{"compound": "La4Ir2Te", "space_group": "R-3m", "method": "r2SCAN+D4", "magnetic moment [μB/atom]": 0.00}
{"compound": "rhombohedral Mg2PdCu3(01-15)", "space_group": "R-3m, #166", "method": "r2SCAN", "work function [eV]": 4.15}
{"compound": "cubic ordered Ba0.25Sr0.75O", "space_group": "Pm-3m, #221", "system": "Cs_Sr", "method": "r2SCAN, against HSE06's band edges", "defect's acceptor level, above the valence-band top [eV]": 0.52, "defect's deepest level, from the nearer band edge [eV]": 0.52}
{"compound": "monoclinic ZnHf6N3(30-1)", "space_group": "P21/m, #11", "method": "r2SCAN", "surface energy [J/m2]": 1.73}
{"compound": "monoclinic ordered Sb2Te1.5Se1.5(40-1)", "space_group": "Cm, #8", "method": "r2SCAN+rVV10", "surface energy [J/m2]": 0.31}
{"compound": "Ti2V3C4", "space_group": "C2/m", "system": "interstitial B", "method": "r2SCAN", "binding energy of one added B atom [eV]": 0.01, "volume that one added B atom takes up [Å³]": 4.5, "change of the cell's net moment with one B atom added [μB]": 0.00}
{"compound": "monoclinic Zr4Co2In5(001)", "space_group": "P2/m, #10", "method": "r2SCAN", "surface energy [J/m2]": 1.30}
{"compound": "cubic ordered In1.5Al0.5O3", "space_group": "Ia-3, #206", "method": "r2SCAN", "formation energy [eV/atom]": -2.15}
{"compound": "orthorhombic Rb2SiP2", "space_group": "Ibam, #72", "method": "HSE06", "formation energy [eV/atom]": -0.53}
{"compound": "MgO", "system": "Na_i", "method": "the study of a defect (r2SCAN, against HSE06's band edges)", "defect's formation energy in mid-gap, under the growth that favours it [eV]": 6.43, "interstitial's formation energy in mid-gap, from its element [eV]": 6.43}
{"compound": "Ga4SbAs3", "space_group": "P-43m", "system": "interstitial F", "method": "the study of a defect (r2SCAN+rVV10, against HSE06's band edges)", "defect's formation energy in mid-gap, under the growth that favours it [eV]": 1.12, "interstitial's formation energy in mid-gap, from its element [eV]": -2.67}
{"compound": "westerveldite (FeAs)", "method": "r2SCAN", "formation energy [eV/atom]": -0.11, "expt.": "formation enthalpy -43.51 kJ/mol (westerveldite, 298.15 K)"}
{"compound": "triclinic Mg8Be(AsO3)(As2O7)3(AsO4)·8H2O", "space_group": "P1, #1", "system": "spin polarisation off", "method": "r2SCAN", "theoretical least direct gap [eV]": 3.19}
{"compound": "monoclinic MnZr24W7N48", "space_group": "Cm, #8", "method": "r2SCAN", "remark": "the magnetic order is undecided", "largest atomic moment [μB]": 0.84, "magnetisation [T]": 0.01}
{"compound": "Th3Pb", "space_group": "Pm-3m", "method": "r2SCAN", "surface energy of the lowest termination of the easiest face [J/m²]": 1.00, "work function of the lowest termination of the easiest face [eV]": 3.53}
{"compound": "Zr8Si7O28(AsO4)", "space_group": "I-4", "method": "PBE0", "remark": "the magnetic order is undecided", "magnetic moment [μB/atom]": 0.02}